Simulation summary

yuanjiangite (AuSn); TASK; density of states within about 0.2 eV of the Fermi level: 0.291 states/eV per atom; mean Fermi velocity: 13.08 10⁵ m/s
trigonal In3NSb2 (space group No. 156); HSE06 hybrid DFT; density of states within about 0.2 eV of the Fermi level: 0.147 states/eV per atom